Ba4AgAu3As2P2 (space group Imm2) by PET-OMat-S (machine-learned potential) → polycrystalline transverse sound velocity 1.986 km/s, θD from the mean sound velocity 218.1 K
rhombohedral Sb (space group R-3m), +2.25% shear strain between [1-100] and [0001] by LDA (VWN) → average DOS within approximately ±0.2 eV of the Fermi level 0.073 states/eV per atom